Calculations on the addition of one electron and one H⁺ to [Mn(OH)2(H2O)4]⁺ to give [Mn(OH)(H2O)5]⁺ in aqueous solution with PBE0-D3(BJ)/SMD//B3LYP-D4 with no outer waters (remark: the same calculation in ωB97M-V/SMD missed its lab check; the method's mean absolute error on like measurements is 0.38 V) yield a standard reduction potential vs. SHE of 1.07 V. Calculations on the aqueous half-reaction [RuO2F(OH)(H2O)] + H2O + 2 H⁺ + 2 e⁻ ⇌ [RuF(OH)3(H2O)2] with r²SCAN-D4/SMD//B3LYP-D4 with 12 explicit outer waters (remark: the method's mean absolute error on like measurements is 0.30 V) yield a standard reduction potential vs. SHE of 0.92 V. Calculations on the aqueous half-reaction [RuF2(H2O)4]²⁺ + e⁻ ⇌ [RuF2(H2O)4]⁺ with PBE0-D3(BJ)/SMD//B3LYP-D4 with 12 explicit outer waters (remark: the method's mean absolute error on like measurements is 0.19 V; a structure keeps a stray imaginary mode) yield a standard reduction potential vs. SHE of 1.20 V. With r²SCAN-D4/SMD//B3LYP-D4 with 12 explicit outer waters, we obtain for the aqueous half-reaction [CrF2(H2O)4]⁺ + e⁻ ⇌ [CrF2(H2O)3] + H2O (remark: the method's mean absolute error on like measurements is 0.30 V) a standard reduction potential vs. SHE of -0.99 V. With ωB97M-V/C-PCM//B3LYP-D4 with no outer waters, we obtain for the addition of one electron and one H⁺ to [WO(OH)2(H2O)3]⁺ to give [W(OH)3(H2O)3]⁺ in aqueous solution (remark: the same calculation in ωB97M-V/SMD missed its lab check) a standard reduction potential vs. SHE of -0.53 V. With ωB97M-V/SMD//B3LYP-D4 with 12 explicit outer waters plus a DLPNO-CCSD(T) correction found without them, we obtain for the aqueous half-reaction [Sn(OH)3(H2O)3]⁺ + 2 H⁺ + 2 e⁻ ⇌ [Sn(OH)(H2O)3]⁺ + 2 H2O (remark: the method's mean absolute error on like measurements is 0.09 V; a structure keeps a stray imaginary mode) a standard reduction potential vs. SHE of 0.07 V. With LC-ωPBE-D3(BJ)/SMD//B3LYP-D4 with no outer waters, we obtain for the aqueous half-reaction [MoO4]²⁻ + 2 H2O + H⁺ + e⁻ ⇌ [MoO(OH)5]²⁻ (remark: the same calculation in ωB97M-V/SMD missed its lab check; the method's mean absolute error on like measurements is 0.44 V) a standard reduction potential vs. SHE of -0.80 V. With ωB97M-V/C-PCM//B3LYP-D4 with no outer waters, we obtain for the aqueous half-reaction [AsO2(OH)2]⁻ + 2 H⁺ + 2 e⁻ ⇌ [AsO(OH)2]⁻ + H2O (remark: the same calculation in ωB97M-V/SMD missed its lab check) a standard reduction potential vs. SHE of 0.36 V. Calculations on the aqueous half-reaction [Ni(OH)(H2O)5]²⁺ + e⁻ ⇌ [Ni(OH)(H2O)5]⁺ with ωB97M-V/SMD//B3LYP-D4 with 12 explicit outer waters (remark: the method's mean absolute error on like measurements is 0.19 V; a ligand is largely a radical, so the oxidation state is only formal) yield a standard reduction potential vs. SHE of 2.23 V. Calculations on the aqueous half-reaction [Ti(OH)(H2O)5]³⁺ + e⁻ ⇌ [Ti(OH)(H2O)5]²⁺ with PBE0-D3(BJ)/SMD//B3LYP-D4 with 12 explicit outer waters (remark: the method's mean absolute error on like measurements is 0.19 V) yield a standard reduction potential vs. SHE of 0.34 V. Calculations on the aqueous half-reaction [VOCl(OH)(H2O)2] + H2O + H⁺ + e⁻ ⇌ [VCl(OH)2(H2O)3] with ωB97M-V/SMD//B3LYP-D4 with 12 explicit outer waters (remark: the method's mean absolute error on like measurements is 0.19 V) yield a standard reduction potential vs. SHE of 0.58 V. With ωB97M-V/SMD//B3LYP-D4 with no outer waters, we obtain for the aqueous half-reaction [MoOF4(H2O)] + H⁺ + e⁻ ⇌ [MoOF3(HF)(H2O)] (remark: this method missed its lab check; the method's mean absolute error on like measurements is 0.49 V) a standard reduction potential vs. SHE of 0.47 V. Calculations on the aqueous half-reaction [VO2Cl(H2O)3] + H⁺ + e⁻ ⇌ [VOCl(OH)(H2O)2] + H2O with ωB97M-V/SMD//B3LYP-D4 with no outer waters (remark: this method missed its lab check; the method's mean absolute error on like measurements is 0.49 V) yield a standard reduction potential vs. SHE of 1.18 V. With PBE0-D3(BJ)/SMD//B3LYP-D4 with no outer waters and a literature proton hydration energy, we obtain for the aqueous half-reaction [CoF3(H2O)3] + e⁻ ⇌ [CoF3(H2O)2]⁻ + H2O (remark: the same calculation in ωB97M-V/SMD missed its lab check; the method's mean absolute error on like measurements is 0.38 V) a standard reduction potential vs. SHE of 1.60 V. With r²SCAN-D4/SMD//B3LYP-D4 with 12 explicit outer waters, we obtain for the aqueous half-reaction [Fe(OH)4]⁻ + e⁻ ⇌ [Fe(OH)4]²⁻ (remark: the method's mean absolute error on like measurements is 0.30 V) a standard reduction potential vs. SHE of -0.95 V. Calculations on the aqueous half-reaction [SnCl2(OH)4]²⁻ + 2 H⁺ + 2 e⁻ ⇌ [SnCl2(OH)2]²⁻ + 2 H2O with PBE0-D3(BJ)/SMD//B3LYP-D4 with no outer waters (remark: the same calculation in ωB97M-V/SMD missed its lab check; the method's mean absolute error on like measurements is 0.38 V) yield a standard reduction potential vs. SHE of 0.22 V.